DFT results

| Formula | System | Theory | Remark | Ga-O bond length of the newly formed bond in the product [angstrom] |
|---|---|---|---|---|
| hydroxylated β-Ga2O3(010), with 5.8 terminal OH and 5.8 bridging OH per nm² | reaction O-H* + Ga(NEt2)3 → O-Ga(NEt2)2* + HNEt2 (first ligand exchange), 1.37 nm² cell | r²SCAN+rVV10 | other bonds change too | 1.86 |